r2SCAN with spin-orbit coupling gives tetragonal HgZnSi$_{2}$As$_{4}$ (I-4) a valley splitting of the valence edge in r2SCAN of 0.000 meV.